Computed values

DFT-PBEsol run on intermetallic RhAuSn2 in #164 finished: DOS within ~0.2 eV of E_F = 0.433 states/eV per atom, arithmetic mean of the Voigt and Reuss shear moduli = 38.37 GPa, Hill Young's modulus E_H = 104.3 GPa, elastic stiffness c11 = 155.3 GPa, elastic stiffness c12 = 113.1 GPa, elastic stiffness c13 = 83.69 GPa
DFT (LDA) run on nickel aluminum germanide NiAlGe in #216 finished: DOS within ~0.2 eV of E_F = 0.331 states/eV per atom, average electron speed at the Fermi level = 9.113 10⁵ m/s
DFT-PBEsol run on LaRu2Al2B in P4/mmm finished: DOS within ~0.2 eV of E_F = 0.352 states/eV per atom, Drude ħω_p (rms average over x, y and z) = 3.000 eV, ab-plane unscreened plasma frequency = 2.672 eV, c-axis Drude plasma frequency = 3.567 eV, directionally averaged resistivity–mean free path product = 24.30 10⁻¹⁶ Ω m², basal-plane ρλ = 27.77 10⁻¹⁶ Ω m²
HSEsol+SOC run on intermetallic Ta2NbRu in #123, (100) in-plane biaxial strain of -2.25% finished: DOS within ~0.2 eV of E_F = 0.403 states/eV per atom, average electron speed at the Fermi level = 6.474 10⁵ m/s, strain-induced change in total energy = 21.44 meV/atom, direction-averaged in-plane stress σ_ip (positive for tension) = -9.202 GPa
GAM run on yttrium cobalt boride YCo2B2 in #139 (remark: doubtful: it relaxed to a cell whose proportions differ from the given one's by over 8%) finished: DOS within ~0.2 eV of E_F = 0.537 states/eV per atom
DFT-PBEsol run on intermetallic SrAl5 in #216, in the SrMg5 lattice (remark: doubtful) finished: DOS within ~0.2 eV of E_F = 0.601 states/eV per atom
DFT (LDA) run on TaAuPtNi in I-4m2, on the lattice of TaIrPtNi finished: DOS within ~0.2 eV of E_F = 0.887 states/eV per atom, average electron speed at the Fermi level = 2.191 10⁵ m/s, largest local spin magnetic moment μ_spin = 0.000 μB
DFT-r2SCAN run on In2SnS2Te2 in #160 finished: DOS within ~0.2 eV of E_F = 0.249 states/eV per atom
vdW-DF3-opt1 run on HfTiNbAu in P4mm finished: DOS within ~0.2 eV of E_F = 0.997 states/eV per atom, average electron speed at the Fermi level = 3.594 10⁵ m/s
DFT-PBEsol run on Sc2GaP in R-3m finished: DOS within ~0.2 eV of E_F = 0.445 states/eV per atom, average electron speed at the Fermi level = 5.096 10⁵ m/s, arithmetic mean of the Voigt and Reuss shear moduli = 35.51 GPa, Hill Young's modulus E_H = 92.61 GPa, elastic stiffness c11 = 139.4 GPa, elastic stiffness c12 = 42.35 GPa
DFT-HSE06 run on intermetallic HfNbCu in #129, in the HfMoCu lattice finished: DOS within ~0.2 eV of E_F = 0.623 states/eV per atom
LDA (VWN) run on intermetallic AuAgBi4 in #123 finished: DOS within ~0.2 eV of E_F = 0.316 states/eV per atom
DFT-r2SCAN run on AuK2Br2Cl2 in #65 finished: DOS within ~0.2 eV of E_F = 0.464 states/eV per atom
OFR2 run on cadmium boride Cd2B in #164, in the Mg2B lattice finished: DOS within ~0.2 eV of E_F = 0.313 states/eV per atom
DFT-PBEsol run on rhodium phosphide Rh3P2 in #115 finished: DOS within ~0.2 eV of E_F = 0.500 states/eV per atom, Drude ħω_p (rms average over x, y and z) = 3.680 eV, ab-plane unscreened plasma frequency = 3.518 eV, c-axis Drude plasma frequency = 3.985 eV, directionally averaged resistivity–mean free path product = 14.79 10⁻¹⁶ Ω m², basal-plane ρλ = 15.50 10⁻¹⁶ Ω m²
DFT-r2SCAN run on L10 AuCu in P4/mmm, +2% uniaxial strain along [110] finished: DOS within ~0.2 eV of E_F = 0.285 states/eV per atom, average electron speed at the Fermi level = 10.60 10⁵ m/s, strain-induced change in total energy = 0.228 meV/atom, uniaxial stress (+ tensile, − compressive) = -0.748 GPa